Computed values

compound  space group  functional  energy of formation [eV per atom]
Mg2HfIr5B2  P4/mbm  PBEsol  -0.54
Ta$_2$S  Pbcm  LDA  -0.70
LaGaOS$_2$  Pbcm  r2SCAN  -2.15
Fe$_2$Pd$_3$  Cmcm  r2SCAN  -0.11